r²SCAN+SOC run on Ge5Si2 (R3m), neutral Ge vacancy defect (Vac_Ge) (site 1 of 10), 42-atom supercell, Si-rich conditions (remark: doubtful: it includes the strain energy of another functional's geometry) finished: energy of formation = 2.8 eV
PET-OMAD-S (machine-learned potential) run on ScRu2Ga2 (P4/mbm), neutral Sc-on-Ru antisite defect (Sc_Ru), supercell size: 30 atoms, reference: pure elements (remark: doubtful: the cell's symmetry or starting geometry may have kept it from a lower structure) finished: energy of formation = 0.3 eV
GGA-PBEsol run on RhCu2Zn5 (C2/m), neutral Rh-on-Zn antisite defect (Rh_Zn) (next to 4 Rh and 8 Zn), supercell size: 32 atoms, reference: pure elements (remark: doubtful) finished: energy of formation = -0.2 eV
GGA-PBEsol run on NbCrNi14 (P4/mmm), neutral Ni vacancy defect (Vac_Ni) (site 3 of 5), supercell size: 32 atoms, reference: pure elements finished: energy of formation = 2.0 eV
HSE06 hybrid DFT run on Al6P2As3Sb (Pmm2), neutral As vacancy defect (Vac_As) (site 2 of 3), supercell size: 24 atoms, reference: pure elements (remark: doubtful: it includes the strain energy of another functional's geometry) finished: energy of formation = 4.4 eV
GGA-PBEsol run on MgLaSn6 (P4/mmm), neutral La vacancy defect (Vac_La), supercell size: 32 atoms, reference: pure elements finished: energy of formation = 3.1 eV
MS-PBEl run on Cu5Si2S7 (C2), neutral S interstitial (S_i), supercell size: 28 atoms, reference: pure elements (remark: doubtful: it includes the strain energy of another functional's geometry) finished: energy of formation = 2.4 eV
SevenNet-0+D3(BJ) (machine-learned potential) run on Ba4SbTe2Br (I4/mmm), neutral Sb vacancy, 40-atom cell, from the pure elements finished: energy of formation = 1.2 eV
HSE06 hybrid DFT run on InCu3O2 (Ibam), neutral Cu-on-In antisite defect (Cu_In), supercell size: 36 atoms, reference: pure elements (remark: doubtful: it includes the strain energy of another functional's geometry) finished: energy of formation = 0.3 eV
HSE06 hybrid DFT run on Li4Sr3Si2N6 (C2/m), neutral Si vacancy defect (Vac_Si), supercell size: 45 atoms, reference: pure elements (remark: doubtful: it includes the strain energy of another functional's geometry) finished: energy of formation = 10.5 eV
MS2 run on Co3Sn2S2 (R-3m), neutral Sn vacancy (8-fold site), 28-atom cell, from the pure elements (remark: doubtful: it includes the strain energy of another functional's geometry) finished: energy of formation = 2.1 eV
SevenNet-l3i5 (machine-learned potential) run on Ca3Y (P4/nmm), neutral Y vacancy defect (Vac_Y), 32-atom supercell, Ca-rich conditions finished: energy of formation = 1.2 eV
HSE06 hybrid DFT run on Cd5HgS4Te2 (P1), neutral Cd interstitial, 24-atom cell, from the pure elements (remark: doubtful: it includes the strain energy of another functional's geometry) finished: energy of formation = 1.4 eV
r2SCAN meta-GGA run on MgScCuZn (F-43m), neutral Zn-on-Cu antisite defect (Zn_Cu), supercell size: 32 atoms, reference: pure elements finished: energy of formation = -0.3 eV
optB88-vdW run on CaPtGe (P31m), neutral Ca-on-Pt antisite defect (Ca_Pt) (next to 6 Ca and 3 Ge), supercell size: 27 atoms, reference: pure elements (remark: doubtful: it includes the strain energy of another functional's geometry) finished: energy of formation = 3.5 eV
r²SCAN+rVV10 run on Ni6In2N (P4/mmm), neutral N interstitial (N_i), supercell size: 36 atoms, reference: pure elements finished: energy of formation = 2.3 eV
GGA-PBEsol run on Eu2SO6 (C2/c), neutral H interstitial (H_i), supercell size: 36 atoms, reference: pure elements finished: energy of formation = -1.0 eV
r²SCAN+D3(BJ) run on RuPt4Cu2Al (P4/mmm), neutral Cu vacancy defect (Vac_Cu) (next to 4 Al and 8 Pt), supercell size: 32 atoms, reference: pure elements finished: energy of formation = 1.0 eV
AM05 run on Li5HF4 (R-3m), neutral Li vacancy defect (Vac_Li) (site 2 of 3), supercell size: 40 atoms, reference: pure elements (remark: doubtful: it includes the strain energy of another functional's geometry) finished: energy of formation = 3.8 eV
r2SCAN meta-GGA run on La3Ir4P4 (Immm), neutral La vacancy defect (Vac_La) (14-fold site), supercell size: 33 atoms, reference: pure elements finished: energy of formation = 4.7 eV
r2SCAN meta-GGA run on C15 PuRh2, neutral Pu vacancy defect (Vac_Pu), 24-atom supercell, Pu-rich conditions (remark: doubtful: it includes the strain energy of another functional's geometry) finished: energy of formation = 1.7 eV
r²SCAN+rVV10 run on In5NP4 (I-4), neutral In vacancy defect (Vac_In) (next to 1 N), supercell size: 30 atoms, reference: pure elements (remark: doubtful: it includes the strain energy of another functional's geometry) finished: energy of formation = 3.7 eV
r²SCAN+SOC run on ZrOsAs (P31m), neutral Zr-on-Os antisite defect (Zr_Os), supercell size: 27 atoms, reference: pure elements (remark: doubtful: it includes the strain energy of another functional's geometry) finished: energy of formation = 0.0 eV
GGA-PBEsol run on Fe8Ga (I4/mmm), neutral Ga-on-Fe antisite defect (Ga_Fe) (14-fold site), 27-atom supercell, Ga-rich conditions finished: energy of formation = -0.2 eV
LAK run on InAlB2N4 (Pm), neutral B vacancy (site 1 of 2), 32-atom cell, from the pure elements (remark: doubtful: it includes the strain energy of another functional's geometry) finished: energy of formation = 6.2 eV
HSE06 hybrid DFT run on ScRuPtSn (I-4m2), neutral Pt-on-Sn antisite defect (Pt_Sn), supercell size: 32 atoms, reference: pure elements (remark: doubtful: it includes the strain energy of another functional's geometry) finished: energy of formation = 1.0 eV
GGA-PBEsol run on La8Ru3Pt2 (P-1), neutral Ru vacancy defect (Vac_Ru) (7-fold site), supercell size: 26 atoms, reference: pure elements finished: energy of formation = 0.7 eV
r2SCAN meta-GGA run on ScNi2P2 (I4/mmm), neutral Sc-on-Ni antisite, 25-atom cell, from the pure elements finished: energy of formation = 2.0 eV
r²SCAN+rVV10 run on Y3Pt2Ni (P21/m), neutral Pt-on-Ni antisite, 24-atom cell, from the pure elements finished: energy of formation = -1.8 eV
r2SCAN meta-GGA run on K8Na3Tl13 (R-3m), neutral K vacancy defect (Vac_K) (12-fold site), supercell size: 24 atoms, reference: pure elements finished: energy of formation = 0.8 eV
rSCAN run on YSc2InN4 (Pmmm), neutral Ar interstitial, 32-atom cell, from the pure elements (remark: doubtful: it includes the strain energy of another functional's geometry) finished: energy of formation = 9.5 eV
SevenNet-l3i5 (machine-learned potential) run on CoAlSi (F-43m), neutral Al-on-Si antisite defect (Al_Si), supercell size: 24 atoms, reference: pure elements finished: energy of formation = 0.2 eV